DFT results

C$_{11}$H$_7$BF$_9$N$_3$ (space group P2$_1$, monoclinic) | r²SCAN+rVV10 | ⟨q$_{Bader}$⟩(C): 0.59 e | ⟨q$_{Bader}$⟩(H): 0.11 e | ⟨q$_{Bader}$⟩(B): 2.52 e | ⟨q$_{Bader}$⟩(N): -0.99 e | ⟨q$_{Bader}$⟩(F): -0.75 e
Sr2AuAs (space group Amm2) | r²SCAN+rVV10 | L*: 69 | CIE 1976 a* coordinate: -6 | yellowness (b*): -1 | chroma C*: 6
cesium zinc scandium fluoride CsZnScF$_6$ (space group Imma, orthorhombic) | r2SCAN meta-GGA | minimum zinc–fluorine bond distance d$_{min}$: 1.97 Å | minimum scandium–fluorine bond distance d$_{min}$: 2.00 Å | minimum cesium–fluorine bond distance d$_{min}$: 3.08 Å
LaAsP$_4$ (space group P2$_1$/m, monoclinic) | r2SCAN meta-GGA | As quadrupolar coupling constant C$_Q$ (absolute value): 221 MHz | highest As NQR frequency: 113 MHz
lithium bismuth nickel oxide Li$_4$BiNiO$_6$ (space group C2, monoclinic) | HSE06 hybrid DFT | computed smallest direct gap: 2.38 eV
Mn2CuZn9 (space group P-1) | r2SCAN meta-GGA | Mn 3d PDOS at E$_F$ (states/eV/Mn atom): 0.79 | Cu 3d PDOS at E$_F$ (states/eV/Cu atom): 0.092 | Zn 3d PDOS at E$_F$ (states/eV/Zn atom): 0.009
hafnium chloride HfCl$_4$ (space group P2/c, monoclinic) | r²SCAN+rVV10 | modulus of rigidity: 8.3 GPa | Young's modulus: 20.8 GPa | Poisson's ratio: 0.25 | calculated density: 3.97 g/cm^3 | bulk modulus of elasticity: 13.0 GPa | elastic anisotropy (universal index): 1.7; vs measured: density = 3.9 g/cm³
rubidium potassium mercury fluoride Rb$_2$KHgF$_6$ (space group P$\bar{1}$, triclinic) | r2SCAN meta-GGA | energy separation between the spin-up and spin-down valence band maxima: 0.16 eV | opposite-spin conduction band edge above the CBM: 3.89 eV
platinum titanium fluoride PtTiF$_6$ (space group C2/m, monoclinic) | r²SCAN+rVV10 | elastic constant C$_{46}$: -18.5 GPa
V2Cr2Al (space group R-3m) | r²SCAN + spin-orbit coupling | magneto-crystalline anisotropy energy density K$_{MCA}$: -0.72 MJ/m³ | E$_{MCA}$: -0.076 meV per magnetic atom
Y2TiGaN (space group P4/mmm) | r2SCAN meta-GGA | local magnetic moment on Y: 0.06 μB | local magnetic moment on Ti: 0.82 μB | local magnetic moment on Ga: -0.11 μB | local magnetic moment on N: -0.08 μB
Zr2GaSb3 (space group P-4m2), 121Sb Mössbauer spectrum | r2SCAN meta-GGA | ⟨δ⟩ relative to InSb: 0.62 mm/s
Zn-Ga-Sn compound ZnGa$_4$Sn (space group C2/m, monoclinic) | r2SCAN meta-GGA | ⟨q$_{Bader}$⟩(Zn): -0.06 e | ⟨q$_{Bader}$⟩(Ga): -0.02 e | ⟨q$_{Bader}$⟩(Sn): 0.12 e
monoclinic K2CeAu2Se4 (space group No. 12) | HSE06 hybrid DFT | computed smallest direct gap: 1.04 eV | computed band gap with SOC: 0.78 eV | computed lowest direct bandgap including spin-orbit interaction: 0.94 eV
calcium indium arsenide Ca$_5$In$_2$As (space group I4/mcm, tetragonal) | r2SCAN meta-GGA | unscreened plasma frequency: 2.17 eV | v$_F$,rms: 3.49 ×10⁵ m/s | interconnect figure of merit ρλ: 43.2 ×10⁻¹⁶ Ω m² | plasma frequency along the direction where it is lowest: 0.55 eV | maximum plasma frequency: 2.63 eV | resistivity–mean free path product along the best axis: 30.5 ×10⁻¹⁶ Ω m²
MgSn2 (space group R-3m) | r2SCAN meta-GGA | density of states at the Fermi level: 0.30 per eV per atom
C8H8AgN3O3 (space group P-1) | r²SCAN+rVV10 | modulus of rigidity: 6.7 GPa | Young's modulus: 18.3 GPa | Poisson's ratio: 0.36 | calculated density: 2.26 g/cm^3 | bulk modulus of elasticity: 19.5 GPa | elastic anisotropy (universal index): 2.7
yttrium iron ruthenium oxide Y$_2$FeRuO$_7$ (space group Imma, orthorhombic) | r²SCAN+U | local magnetic moment on Fe: 3.95 μB | local magnetic moment on Ru: -1.53 μB
La4CoIr (space group Cmmm) | r2SCAN meta-GGA | enthalpy of formation: -0.32 eV/atom
NiAs-type CoS (space group P63/mmc) | r2SCAN meta-GGA | ε$_2$ at 0.5 eV excluding the intraband (Drude) term: 51 | ε$_2$ at 0.75 eV excluding the intraband (Drude) term: 48 | ε$_2$ at 1 eV excluding the intraband (Drude) term: 35 | ε$_2$ at 1.25 eV excluding the intraband (Drude) term: 24 | ε$_2$ at 1.5 eV excluding the intraband (Drude) term: 14 | ε$_2$ at 2 eV excluding the intraband (Drude) term: 16
lanthanum uranium nitride La$_2$UN$_4$ (space group Pbam, orthorhombic) | r2SCAN meta-GGA | band gap E$_g$ neglecting spin-orbit coupling (r2SCAN): 1.40 eV
TlNO3-III (space group Pnma) | r2SCAN meta-GGA | m$_e$*: 3.40 m0
strontium platinum nitride Sr$_6$Pt$_2$N (space group P2$_1$/c, monoclinic) | r2SCAN meta-GGA | V$_{zz}$(N): 1.22 ×10²¹ V/m² | N quadrupolar asymmetry parameter η$_Q$: 0.33 | N quadrupolar coupling constant C$_Q$ (absolute value): 0.604 MHz | highest N NQR frequency: 0.503 MHz
lanthanum nickel phosphide LaNi$_4$P$_2$ (space group P4$_2$/mnm, tetragonal) | r2SCAN meta-GGA | hyperbolic spectral bandwidth Δ(ħω): 0.00 eV | mean imaginary part of the interband dielectric function from 800 to 2500 nm: 35
Ga2Se2S (space group Imm2) | r²SCAN+rVV10 | energy above the hull (EAH): 7 meV atom⁻¹ | cohesive energy per atom: 3.64 eV/atom | calculated density: 4.62 g/cm^3
CaCuCmO3Cl (space group P4/nmm) | r²SCAN shifted to the HSE06 gap | refractive index in the long-wavelength limit: 2.14 | ε$_∞$: 4.58 | index of refraction at 589 nm: 2.25 | long-wavelength birefringence: 0.302 | birefringence (λ = 589 nm): 0.414 | photon energy hν at the 1 per micron onset of direct absorption: 3.24 eV
LaMgRh4 (space group F-43m) | r2SCAN meta-GGA | unscreened plasma frequency: 4.01 eV | v$_F$,rms: 3.80 ×10⁵ m/s | interconnect figure of merit ρλ: 12.2 ×10⁻¹⁶ Ω m²
Y-Au-Ga-Al compound YAu$_2$GaAl (space group P4/nmm, tetragonal) | r2SCAN meta-GGA | Y 4d PDOS at E$_F$ (states/eV/Y atom): 0.80 | Au 5d PDOS at E$_F$ (states/eV/Au atom): 0.092 | Ga 4s PDOS at E$_F$ (states/eV/Ga atom): 0.028 | Ga 4p PDOS at E$_F$ (states/eV/Ga atom): 0.27 | Al 3p PDOS at E$_F$ (states/eV/Al atom): 0.43
La2Os2Ge2C (space group C2/m) | r2SCAN meta-GGA | V/N: 19.8 Å^3/atom
Nb-V-Ni compound Nb$_2$V$_3$Ni (space group R$\bar{3}$m, rhombohedral) | r2SCAN meta-GGA | intensity reflection coefficient at 450 nm: 57 % | intensity reflection coefficient at 550 nm: 62 % | intensity reflection coefficient at 633 nm: 62 % | intensity reflection coefficient at 650 nm: 61 %
Mg-Zr-Rh-Zn compound MgZrRh$_4$Zn$_2$ (space group P4/mmm, tetragonal) | r2SCAN meta-GGA | elastic constant C$_{11}$: 281 GPa | elastic constant C$_{12}$: 102 GPa | elastic constant C$_{13}$: 136 GPa | elastic constant C$_{33}$: 246 GPa | elastic constant C$_{44}$: 90.2 GPa | elastic constant C$_{66}$: 60.1 GPa
BaVO$_3$(IO$_3$) (space group P1, triclinic) | r2SCAN meta-GGA | effective mass of electrons (5° from the normal to the a–c plane): 1.3 m0 | electron effective mass in a direction tilted 15 degrees from the a axis: 3.8 m0 | effective mass of electrons at an angle of 15° to the normal of the ab plane: 36 m0